Computed values

Compound, Space group, Theory, Remark, Heat of formation [eV atom⁻¹]
CaAuSi2, P63/mmc, DFT-r2SCAN, -, -0.28
PbZnSeTe, P3m1, DFT-HSE06, -, -0.49
Hf3ScAg4, I4mm, AM05, doubtful: it includes the strain energy of another functional's geometry, -0.14
LiTaN2, I-42d, DFT (LDA), doubtful: it includes the strain energy of another functional's geometry, -1.20
Sc4Sb3Se, Pmm2, DFT-PBEsol, -, -1.14
CaZrP2, R-3m, DFT-r2SCAN, -, -1.49
FePd3Al4, P4/mmm, SevenNet-0 (machine-learned potential), -, -0.79
Sn4S2SeTe, Cm, optB86b-vdW, doubtful: it includes the strain energy of another functional's geometry, -0.46